Calculations on MgYAu$_{2}$Zn$_{2}$ (space group P$\bar{3}$m1) with DFT-HSE06 yield a volume of 19.2 Å³/atom.
With LAK, we obtain for K$_{2}$AgRhH$_{6}$ (space group P$\bar{3}$m1) a computed smallest direct gap of 2.465 eV.
Calculations on Ni$_{9}$CdIn$_{2}$ (space group P$\bar{3}$m1) with DFT (LDA) yield a density of states within about 0.4 eV of the Fermi level of 1.304 states/eV per atom, a spin polarisation near the Fermi level of -28.90 % and a largest spin moment on one atom of 0.304 μB.
With DFT-r2SCAN, we obtain for CsRb$_{2}$TaSe$_{4}$ (space group I$\bar{4}$2m) a hole mass (harmonic mean over directions) of 1.321 m_e.
Calculations on RhSn$_{2}$ (space group I4/mcm) with optB88-vdW (remark: without LO-TO splitting) yield a highest zone-center phonon of 192 cm-1.
With DFT-r2SCAN, we obtain for InSb$_{2}$O$_{4}$Br (space group P4/mmm) a formation energy of -1.45 eV/atom.
Calculations on TiMo$_{3}$Se$_{2}$Te$_{6}$ (space group P3m1) (uniaxial strain ε = +1% along [1$\bar{1}$00]) with r2SCAN+rVV10 yield a lattice constant a of 3.553 Å, a lattice constant c of 27.60 Å, a density of 6.976 g/cm³, a mean distance to the nearest neighbour of 2.668 Å, a shortest distance from Ti to its first shell of neighbours of 2.532 Å and a longest distance from Ti to its first shell of neighbours of 2.790 Å.
With SevenNet-0 (machine-learned potential), we obtain for Bi2TlO4F (space group C2/m) a formation energy of -1.27 eV/atom.
With DFT (LDA), we obtain for ordered Mg$_{0.8}$Cd$_{0.2}$Te (space group I$\bar{4}$m2) a hole mass (harmonic mean over directions) of 0.365 m_e.
Calculations on Cu$_{2}$CrGaO$_{4}$ (space group C2/m) with mBEEF yield a largest spin moment on one atom of 2.888 μB.
With PET-OMAD-S (machine-learned potential), we obtain for SrGaSn$_{3}$ (space group I4mm) (remark: doubtful: this method may have relaxed the cell to another structure than the given one) a formation energy of -0.32 eV/atom.
Calculations on InGaB2N4 (space group I-42m) (at 1.5 GPa) with DFT-HSE06 yield a computed smallest direct gap of 3.334 eV.
Calculations on La$_{3}$O$_{4}$Cl (space group P4/mmm) with DFT-r2SCAN yield an electron effective mass of 0.64 m_e.
With AM05, we obtain for Au$_{2}$AgCuIn$_{2}$ (space group C2) (remark: doubtful: it includes the strain energy of another functional's geometry) a formation energy of -0.07 eV/atom.
Calculations on ordered Cs$_{0.5}$Rb$_{0.5}$LiTe (space group P4mm) with DFT-HSE06 (remark: without LO-TO splitting) yield a highest zone-center phonon of 313 cm-1.
Calculations on ordered Ga$_{0.6}$Al$_{0.4}$P (space group Imm2) with DD-RSH-CAM yield a computed smallest direct gap of 2.381 eV.